First-principles data

LDA (VWN) run on body-centered cubic Mo (111) surface, 7.3 Å thick (remark: doubtful: it includes the strain energy of another functional's geometry) finished: surface energy = 3.6 J/m2; vs experimental value: Mo (Im-3m): mean surface energy = 1.96 J/m² (at melting point)